Formula; Case; Functional; Remark; Result
gaseous CI3; name: triiodomethyl radical; CCSD(T)//ωB97X-D3(BJ); not checked against measurements; "vertical ionisation energy (VIE) 7.42 eV; EA (vertical) 1.36 eV; adiabatic electron affinity (AEA) 2.46 eV; vertical detachment energy of the anion 3.12 eV"
gaseous SnEt2Cl2; name: dichlorodiethyltin; ωB97M-V//ωB97X-D3(BJ); not checked against measurements; "vertical ionisation energy (VIE) 9.86 eV; adiabatic IE 9.10 eV; adiabatic electron affinity (AEA) 1.12 eV; vertical detachment energy of the anion 2.78 eV"
gaseous SnH2(OMe)2; name: dihydridodimethoxotin; ωB97M-V//ωB97X-D3(BJ); not checked against measurements; "vertical ionisation energy (VIE) 9.96 eV; adiabatic IE 9.12 eV; adiabatic electron affinity (AEA) 0.39 eV; vertical detachment energy of the anion 2.18 eV"
gaseous GeMe3(SiCl3); name: trimethyl(trichlorosilyl)germane; PBE0-D3(BJ)//ωB97X-D3(BJ); not checked against measurements; "vertical ionisation energy (VIE) 9.41 eV; adiabatic IE 8.61 eV; adiabatic electron affinity (AEA) 0.56 eV; vertical detachment energy of the anion 2.66 eV"
gaseous MoO2(OEt); name: ethoxodioxomolybdenum; ωB97M-V//ωB97X-D3(BJ); not checked against measurements; "vertical ionisation energy (VIE) 8.93 eV; adiabatic IE 8.60 eV; EA (vertical) 1.67 eV; adiabatic electron affinity (AEA) 1.91 eV; vertical detachment energy of the anion 2.02 eV"
gaseous SnCl2(NH2); name: amidodichlorotin; r²SCAN-D4//ωB97X-D3(BJ); not checked against measurements; "vertical ionisation energy (VIE) 8.80 eV; adiabatic IE 8.16 eV; EA (vertical) 2.41 eV; adiabatic electron affinity (AEA) 3.24 eV; vertical detachment energy of the anion 3.87 eV"
gaseous BH2(iPr); name: isopropylborane; r²SCAN-D4//ωB97X-D3(BJ); this method's mean absolute error is over its lab check's limit; vertical ionisation energy (VIE) 10.31 eV
gaseous SeO2F; name: fluorodioxoselenium; B2GP-PLYP-D3(BJ)//ωB97X-D3(BJ); not checked against measurements; "vertical ionisation energy (VIE) 12.35 eV; adiabatic ionization energy (rearranged cation) 10.85 eV; EA (vertical) 3.98 eV; vertical detachment energy of the anion 4.68 eV"
gaseous BCl2(SMe); name: dichloro(methanethiolato)borane; r²SCAN-D4//ωB97X-D3(BJ); not checked against measurements; "vertical ionisation energy (VIE) 9.69 eV; adiabatic IE 9.37 eV; adiabatic electron affinity (AEA) 0.30 eV; vertical detachment energy of the anion 1.75 eV"
gaseous TaH2F3; name: trifluorodihydridotantalum; B2GP-PLYP-D3(BJ)//ωB97X-D3(BJ); not checked against measurements; "vertical ionisation energy (VIE) 11.89 eV; adiabatic ionization energy (rearranged cation) 8.95 eV; EA (vertical) 0.47 eV; adiabatic electron affinity (AEA) 1.28 eV; vertical detachment energy of the anion 2.27 eV"
gaseous FeI2(CO)3; name: tricarbonyldiiodoiron; ωB97M-V//ωB97X-D3(BJ); "not checked against measurements; a ground state's spin is unsure"; "vertical ionisation energy (VIE) 8.57 eV; adiabatic electron affinity (AEA) 3.16 eV"
gaseous CdCl2; name: cadmium dichloride; CCSD(T)//ωB97X-D3(BJ); -; vertical ionisation energy (VIE) 11.45 eV
gaseous TiCl(NH2)3; name: triamidochlorotitanium; CCSD(T)//ωB97X-D3(BJ); not checked against measurements; "vertical ionisation energy (VIE) 9.70 eV; adiabatic IE 8.69 eV; EA (vertical) -0.14 eV; adiabatic electron affinity (AEA) 0.74 eV; vertical detachment energy of the anion 1.33 eV"
gaseous ClF; name: chlorine monofluoride; B2GP-PLYP-D3(BJ)//ωB97X-D3(BJ); not checked against measurements; "vertical ionisation energy (VIE) 12.65 eV; adiabatic IE 12.51 eV; EA (vertical) 0.44 eV; adiabatic electron affinity (AEA) 2.41 eV; vertical detachment energy of the anion 4.47 eV"
gaseous In(NMe2)3; name: tris(dimethylamido)indium; PBE0-D3(BJ)//ωB97X-D3(BJ); not checked against measurements; "vertical ionisation energy (VIE) 7.09 eV; adiabatic IE 6.87 eV; adiabatic electron affinity (AEA) 0.92 eV; vertical detachment energy of the anion 1.49 eV"
gaseous LaH(vinyl)2; name: hydridodivinyllanthanum; ωB97M-V//ωB97X-D3(BJ); not checked against measurements; "vertical ionisation energy (VIE) 8.50 eV; adiabatic ionization energy (rearranged cation) 5.05 eV; EA (vertical) 0.32 eV; adiabatic electron affinity (AEA) 0.43 eV; vertical detachment energy of the anion 0.53 eV"
gaseous Mo(C2H4)(CO)5; name: pentacarbonyl(ethylene)molybdenum; PBE0-D3(BJ)//ωB97X-D3(BJ); not checked against measurements; "vertical ionisation energy (VIE) 8.08 eV; adiabatic IE 7.87 eV; adiabatic electron affinity (anion is a weakly bound complex of fragments) 0.89 eV; vertical detachment energy (VDE) of the anion as a loosely bound fragment complex 2.17 eV"
gaseous WF5(SH); name: pentafluoro(sulfanyl)tungsten; r²SCAN-D4//ωB97X-D3(BJ); not checked against measurements; "vertical ionisation energy (VIE) 10.87 eV; adiabatic IE 9.94 eV; EA (vertical) 2.43 eV; adiabatic electron affinity (AEA) 2.91 eV; vertical detachment energy of the anion 3.30 eV"
gaseous Co(OAc); name: (acetato)cobalt; PBE0-D3(BJ)//ωB97X-D3(BJ); not checked against measurements; "vertical ionisation energy (VIE) 7.40 eV; adiabatic IE 7.15 eV; EA (vertical) 0.94 eV; AEA (anion rearranges) 1.19 eV; anion VDE (rearranged anion structure) 1.78 eV"
gaseous WOI2; name: diiodooxotungsten; PBE0-D3(BJ)//ωB97X-D3(BJ); not checked against measurements; "vertical ionisation energy (VIE) 8.28 eV; adiabatic IE 8.21 eV; adiabatic electron affinity (AEA) 1.96 eV"
gaseous La(NH2)2; name: diamidolanthanum; PBE0-D3(BJ)//ωB97X-D3(BJ); not checked against measurements; "vertical ionisation energy (VIE) 5.00 eV; adiabatic IE 4.86 eV; EA (vertical) 0.56 eV; adiabatic electron affinity (AEA) 0.56 eV; vertical detachment energy of the anion 0.60 eV"
gaseous SnH(OMe); name: hydrido(methoxo)tin; r²SCAN-D4//ωB97X-D3(BJ); not checked against measurements; "vertical ionisation energy (VIE) 8.87 eV; adiabatic IE 8.39 eV; EA (vertical) 0.84 eV; adiabatic electron affinity (AEA) 1.03 eV; vertical detachment energy of the anion 1.12 eV"
gaseous SiH3(CH2Ph); name: (benzyl)silane; ωB97M-V//ωB97X-D3(BJ); not checked against measurements; "vertical ionisation energy (VIE) 8.64 eV; adiabatic IE 8.32 eV"
gaseous SiH2(CO); name: carbonyldihydridosilicon; ωB97M-V//ωB97X-D3(BJ); not checked against measurements; "vertical ionisation energy (VIE) 8.98 eV; adiabatic IE 8.47 eV; adiabatic electron affinity (AEA) 0.50 eV; vertical detachment energy of the anion 1.32 eV"
gaseous IrH2F2; name: difluorodihydridoiridium; r²SCAN-D4//ωB97X-D3(BJ); not checked against measurements; "vertical ionisation energy (VIE) 9.86 eV; adiabatic ionization energy (rearranged cation) 9.74 eV; EA (vertical) 1.61 eV; adiabatic electron affinity (AEA) 2.11 eV; vertical detachment energy of the anion 2.41 eV"
gaseous SiF2Cl2; name: dichlorodifluorosilane; B2GP-PLYP-D3(BJ)//ωB97X-D3(BJ); -; "vertical ionisation energy (VIE) 12.49 eV; adiabatic IE 11.93 eV; adiabatic electron affinity (AEA) 0.44 eV"
gaseous CoCl3; name: cobalt trichloride; r²SCAN-D4//ωB97X-D3(BJ); not checked against measurements; "vertical ionisation energy (VIE) 10.67 eV; EA (vertical) 3.51 eV; adiabatic electron affinity (AEA) 3.75 eV"
gaseous BiH2; name: bismuth dihydride; ωB97M-V//ωB97X-D3(BJ); not checked against measurements; "vertical ionisation energy (VIE) 8.16 eV; EA (vertical) 1.25 eV; adiabatic electron affinity (AEA) 1.29 eV; vertical detachment energy of the anion 1.27 eV"
gaseous toluene; -; CCSD(T)//ωB97X-D3(BJ); -; "vertical ionisation energy (VIE) 9.01 eV; adiabatic IE 8.81 eV"
gaseous MoCpMe; name: (cyclopentadienyl)(methyl)molybdenum; r²SCAN-D4//ωB97X-D3(BJ); not checked against measurements; "vertical ionisation energy (VIE) 6.27 eV; adiabatic IE 6.05 eV; EA (vertical) 0.36 eV; adiabatic electron affinity (AEA) 0.43 eV; vertical detachment energy of the anion 0.68 eV"
gaseous Cu(OtBu); name: (tert-butoxo)copper; PBE0-D3(BJ)//ωB97X-D3(BJ); not checked against measurements; "vertical ionisation energy (VIE) 8.10 eV; adiabatic IE 7.93 eV; EA (vertical) 1.05 eV; adiabatic electron affinity (AEA) 1.12 eV; vertical detachment energy of the anion 1.24 eV"
gaseous ZnH(NH2); name: amidohydridozinc; ωB97M-V//ωB97X-D3(BJ); not checked against measurements; "vertical ionisation energy (VIE) 9.25 eV; adiabatic IE 8.95 eV"